First-principles data

RPBE run on La5Ir2 [C2/c], (100) surface finished: CO adsorption energy (RPBE) = -2.014 eV
RPBE run on Zr8C5 [R-3m], (01-12) surface finished: CO adsorption energy (RPBE) = -3.458 eV
RPBE run on BaCaNi [P21/m], (010) surface finished: CO adsorption energy (RPBE) = -1.88 eV
RPBE run on Ba2MgCu2 [Immm], (011) surface finished: CO adsorption energy (RPBE) = -0.91 eV
RPBE run on AlZr3N2 [P63/mmc], (10-10) surface finished: CO adsorption energy (RPBE) = -1.47 eV
RPBE run on CaNiGa4 [Cmcm], (112) surface finished: CO adsorption energy (RPBE) = -1.39 eV
RPBE run on Cu2CdSiTe3Se [Cm], (010) surface (remark: relaxed again to a volume 9% larger than its try's) finished: CO adsorption energy (RPBE) = -0.61 eV
RPBE run on HfPtGe [Pnma], (101) surface, slab: large finished: CO adsorption energy (RPBE) = -1.762 eV
RPBE run on Pr2NiIr3 [R-3m], (01-12) surface finished: CO adsorption energy (RPBE) = -2.89 eV
RPBE run on Pd7Se4 [P21212], (001) surface, slab: large finished: CO adsorption energy (RPBE) = -0.577 eV
RPBE run on Ag3Bi8S13 [C2/m], (001) surface (remark: relaxed again to an a axis 7% longer than its try's) finished: CO adsorption energy (RPBE) = -0.27 eV
RPBE run on SrNiSn3 [I4mm], (100) surface finished: CO adsorption energy (RPBE) = -1.28 eV